Computed values

- SiO₂(101) (α-cristobalite, 4.9 single silanols/nm²), band of the rock of CH3 bonded to O (2 modes per cell) at the reacting site after the step O-H* + Hf(MeCp)2Me(OMe) → O-Hf(MeCp)Me(OMe)* + MeCpH, 1.6 nm² surface cell: DFT (PBEsol) (remark: not checked against measurements; the product may have lower forms) IR intensity per cell from the dynamic dipole normal to the surface 16 km/mol